Calculated properties

HSE06 + spin-orbit coupling run on GaN–Al0.75In0.25N heterointerface grown on ZnO(10−10) (remark: this method failed a lab check: barrier for holes) finished: hole barrier from the first layer into the second = 0.288 eV
r2SCAN+rVV10 with HSE06 band edges run on MoO3(100)/CuGaSe2(110) heterostructure finished: valence offset (film less substrate) = -2.66 eV, conduction offset (film less substrate) = -0.816 eV
r2SCAN+rVV10 with HSE06 band edges run on InGaN2(010) [wurtzite (10-10)] with a Sb2Te(0001) overlayer (remark: this method failed a lab check: a barrier's change between two metals on one substrate) finished: electron barrier = 0.149 eV, hole barrier = 1.45 eV
r2SCAN+rVV10 run on Rb2Se(110) covered by GaAs(110) finished: work of separation = 0.606 J/m², shortest distance across = 2.45 Å, interface dipole = 2.68 eV